Sc₃Co₂Zn (P4/mmm), (101)-oriented surface, 11.8 Å thick film
functional: r2SCAN
remark: doubtful: it includes the strain energy of another functional's geometry
E_surf: 2.03 J/m²

Ga₃Al₂P₅ (C2), (100)-oriented surface, 8.6 Å thick film
functional: HISS
remark: doubtful: it includes the strain energy of another functional's geometry
E_surf: 1.54 J/m²

Zr₂Pt₂Ga (C2/c), (100)-oriented surface, 17.7 Å thick film
functional: MS-PBEl
remark: doubtful: it includes the strain energy of another functional's geometry
E_surf: 1.96 J/m²

Ti₃Cu₂O (P4₁32), (001)-oriented surface, 10.0 Å thick film
functional: MACE-MPA-0 (machine-learned potential)
E_surf: 1.93 J/m²

HfTaGe (P4/nmm), (001)-oriented surface, 14.8 Å thick film
functional: HSE06
remark: doubtful: it includes the strain energy of another functional's geometry
E_surf: 2.35 J/m²

Cs₂TlAs (P2₁/m), (010)-oriented surface, 9.9 Å thick film
functional: HSE06
E_surf: 0.16 J/m²

Ti₃NbC₂N₂ (R3m), (112̄0)-oriented surface, 6.1 Å thick film
functional: PBEsol
E_surf: 3.28 J/m²

TiRu₅Si₄ (P4/mmm), (101)-oriented surface, 8.6 Å thick film
functional: HSE06
remark: doubtful: it includes the strain energy of another functional's geometry
E_surf: 2.84 J/m²

TaCo₂Al₅ (I4/mmm), (100)-oriented surface, 3.9 Å thick film
functional: HSE06
remark: doubtful: it includes the strain energy of another functional's geometry
E_surf: 1.91 J/m²

CdZn₄Se₄Te (R3m), (112̄0)-oriented surface, 6.1 Å thick film
functional: r2SCAN+SOC
remark: doubtful: it includes the strain energy of another functional's geometry
E_surf: 0.33 J/m²

Ti₄RhAg (P4/mmm), (110)-oriented surface, 8.5 Å thick film
functional: SevenNet-0 (machine-learned potential)
E_surf: 1.61 J/m²

Ag₂SeO₄ (Fddd), (001)-oriented surface, 15.7 Å thick film
functional: MACE-MPA-0 (machine-learned potential)
E_surf: 0.32 J/m²

Hg3SeTe2 (Imm2), (010) surface, 13.6 Å film
functional: Stillinger-Weber (force field)
E_surf: 0.44 J/m²

Nb2MoNi (P4/mmm), (110) surface, 9.1 Å film
functional: HSE06
remark: doubtful: it includes the strain energy of another functional's geometry
E_surf: 2.37 J/m²

Ni₅Si (Pmmn), (010)-oriented surface, 10.9 Å thick film
functional: MACE-MPA-0 (machine-learned potential)
E_surf: 2.63 J/m²

3C-SrIrO₃, (100)-oriented surface, 5.6 Å thick film
functional: r2SCAN
E_surf: 1.20 J/m²

YRh₂Zn₂ (P4/mbm), (100)-oriented surface, 18.0 Å thick film
functional: r2SCAN
E_surf: 1.85 J/m²

Sr₂Ca₂Mg (I4/mmm), (100)-oriented surface, 4.2 Å thick film
functional: HSE06
remark: doubtful: it includes the strain energy of another functional's geometry
E_surf: 0.48 J/m²

YCoSn (Pnma), (100)-oriented surface, 14.4 Å thick film
functional: r2SCAN+rVV10
E_surf: 1.68 J/m²

La4CuZn (P4/mmm), (110) surface, 5.2 Å film
functional: MACE-MPA-0 (machine-learned potential)
E_surf: 0.66 J/m²

BaIn₂Te₄ (P4/nbm), (101)-oriented surface, 13.6 Å thick film
functional: r2SCAN+D3(BJ)-ATM
E_surf: 0.51 J/m²

Co₂Pt₂Cu (Imm2), (110)-oriented surface, 8.5 Å thick film
functional: EAM (force field)
E_surf: 2.24 J/m²

Ta₄CoAl (P4/mcc), (110)-oriented surface, 8.8 Å thick film
functional: PBEsol
E_surf: 2.97 J/m²

BaPb₄Se₅ (Immm), (010)-oriented surface, 9.3 Å thick film
functional: r2SCAN
E_surf: 0.29 J/m²

HfAlC₂ (P4/mmm), (110)-oriented surface, 13.5 Å thick film
functional: HSE06
remark: doubtful: it includes the strain energy of another functional's geometry
E_surf: 1.32 J/m²

RuRhZnSn (F4̄3m), (110)-oriented surface, 4.4 Å thick film
functional: r2SCAN+rVV10
E_surf: 2.02 J/m²

CuAl₈ (I4/mmm), (100)-oriented surface, 8.4 Å thick film
functional: rev-vdW-DF2
remark: doubtful: it includes the strain energy of another functional's geometry
E_surf: 1.11 J/m²

Au2Ag7 (P-62m), (10-10) surface, 20.6 Å film
functional: PET-OMat-S (machine-learned potential)
E_surf: 0.71 J/m²

Ti3Nb2Ru5 (P4/mmm), (110) surface, 6.5 Å film
functional: PET-OMat-S (machine-learned potential)
E_surf: 2.31 J/m²

Ba2MgAu6Si (R-3m), (11-20) surface, 10.1 Å film
functional: PBEsol
E_surf: 0.72 J/m²

MgSc₃Fe₂ (P4/mmm), (110)-oriented surface, 11.0 Å thick film
functional: HSE06
remark: doubtful: it includes the strain energy of another functional's geometry
E_surf: 0.32 J/m²

Ag5Cu4 (I4/mmm), (101) surface, 11.3 Å film
functional: r2SCAN
E_surf: 1.23 J/m²